First-principles data

According to r2SCAN+rVV10, GeNi$_{5}$Te$_{2}$ (space group I4/mmm, #139) has a Fermi-level density of states of 0.49 per eV per atom.
According to DFT (r2SCAN), Ga$_{3}$Hf$_{4}$ (space group P6/mmm, #191) has a Fermi-level density of states of 0.28 per eV per atom.
According to DFT (r2SCAN), Ge$_{3}$NbPt$_{4}$Y$_{2}$ (space group P$\bar{4}$m2, #115) has a Fermi-level density of states of 0.57 per eV per atom.
At the DFT (r2SCAN) level, Ag$_{2}$In$_{3}$Sc$_{3}$ (space group P$\bar{6}$2m, #189) shows a Fermi-level density of states of 0.56 per eV per atom.
At the DFT (r2SCAN) level, BaNiGa (space group P213) shows a Fermi-level density of states of 0.71 per eV per atom.
At the r2SCAN+rVV10 level, CaLaSeTe (space group R3m, #160) shows a Fermi-level density of states of 0.46 per eV per atom.
According to r2SCAN+rVV10, Ca2MgZnBi4 (space group I-4m2) has a Fermi-level density of states of 0.19 per eV per atom.
According to r2SCAN+rVV10, AsCdSbSn (space group I2$_{1}$2$_{1}$2$_{1}$, #24) has a Fermi-level density of states of 0.002 per eV per atom.
According to DFT (r2SCAN), Ir2Al9 (space group P21/c) has a Fermi-level density of states of 0.20 per eV per atom.
At the DFT (r2SCAN) level, Y6RhSe3S2 (space group C2/m) shows a Fermi-level density of states of 0.40 per eV per atom.
According to DFT (r2SCAN), delta-NNb has a Fermi-level density of states of 0.43 per eV per atom.
At the DFT (r2SCAN) level, GaIr$_{2}$Zr$_{2}$ (space group C2/c, #15) shows a Fermi-level density of states of 0.68 per eV per atom.
According to DFT (r2SCAN), La3PtZn3 (space group Imm2) has a Fermi-level density of states of 0.89 per eV per atom.
According to DFT (r2SCAN), Cr$_{2}$Ni$_{6}$Ru (space group C2/m, #12) has a Fermi-level density of states of 1.06 per eV per atom.
At the DFT (r2SCAN) level, Al$_{8}$BaCu$_{4}$ (space group I4/mmm, #139) shows a Fermi-level density of states of 0.23 per eV per atom.
According to DFT (r2SCAN), TiCr3Al2C2 (space group P3m1) has a Fermi-level density of states of 0.37 per eV per atom.
According to DFT (r2SCAN), CoFe$_{2}$Rh$_{6}$ (space group Fmmm, #69) has a Fermi-level density of states of 1.16 per eV per atom.
At the DFT (r2SCAN) level, InP3 (space group R-3m) shows a Fermi-level density of states of 0.10 per eV per atom.
At the DFT (r2SCAN) level, AlCu$_{6}$Zn$_{8}$ (space group R$\bar{3}$, #148) shows a Fermi-level density of states of 0.32 per eV per atom.
At the r2SCAN+rVV10 level, P$_{15}$Sn (space group P$\bar{1}$, #2) shows a Fermi-level density of states of 0.12 per eV per atom.
According to DFT (r2SCAN), Mn$_{2}$Sc$_{6}$Zn (space group Immm, #71) has a Fermi-level density of states of 0.91 per eV per atom.
At the DFT (r2SCAN) level, Cr4MnRh15 (space group P4/mmm) shows a Fermi-level density of states of 1.06 per eV per atom.
At the DFT (r2SCAN) level, Cu$_{2}$GaSc$_{3}$ (space group P$\bar{3}$m1, #164) shows a Fermi-level density of states of 0.68 per eV per atom.
At the r2SCAN+rVV10 level, Ag₅AuTe₆ (space group C2/m) shows a Fermi-level density of states of 0.44 per eV per atom.